Simulation summary

## GaInZnO4 [R3m], Co_In defect, ordered model, neutral, 1e20 defects/cm³
r2SCAN + T-matrix and Boltzmann transport results
remark: this method missed its lab check; the real, disordered material conducts heat much less well
lattice thermal conductivity at 300 K (along c): 16.5 W/(m K)

## 3C-SiC [F-43m], I_C defect, charge +1, no free-carrier scattering
r2SCAN + T-matrix and Boltzmann transport results
remark: this method missed its lab check on dopants that give free carriers; the defect's scattering is probably a little low; may not be converged in the phonon mesh; rough, as it's largely extrapolated to long waves
lattice thermal conductivity at 300 K (1e21 defects/cm³): 53.7 W/(m K)

## corundum (Al2O3), P_i defect, charge -1, no free-carrier scattering, averaged over directions
r2SCAN + T-matrix and Boltzmann transport results
remark: this method missed its lab check on dopants that give free carriers; the defect's scattering is probably a little low
lattice thermal conductivity at 300 K (1e17 defects/cm³): 39.5 W/(m K)
lattice thermal conductivity at 300 K (1e18 defects/cm³): 39.2 W/(m K)
lattice thermal conductivity at 300 K (1e19 defects/cm³): 36.4 W/(m K)
lattice thermal conductivity at 300 K (1e20 defects/cm³): 24.6 W/(m K)
lattice thermal conductivity at 300 K (1e21 defects/cm³): 10.8 W/(m K)

## β-Si3N4 [P6_3/m], Zn_Si defect, neutral, 2 unpaired electrons, averaged over directions
PBEsol (partly with r2SCAN force constants) + T-matrix and Boltzmann transport results
remark: the same calculation in r2SCAN missed its lab check; leaves out scattering by the defect's spin or reorientation; may not be converged in the phonon mesh; rough, as it's largely extrapolated to long waves; this method makes the pure crystal's conductivity far too high; the force constants are rough; sensitive to a small gap between the defect's levels
lattice thermal conductivity at 300 K (1e21 defects/cm³): 18.5 W/(m K)

## cubic BAs, Na_B defect, charge -2, Na relaxed off the site, like an interstitial beside a vacancy, no free-carrier scattering, 1e20 defects/cm³
r2SCAN + T-matrix and Boltzmann transport results
remark: this method missed its lab check on dopants that give free carriers
lattice thermal conductivity at 300 K (free paths limited by boundaries to 20 nm): 15.0 W/(m K)
lattice thermal conductivity at 300 K (free paths limited by boundaries to 100 nm): 30.3 W/(m K)
lattice thermal conductivity at 300 K (free paths limited by boundaries to 1000 nm): 47.3 W/(m K)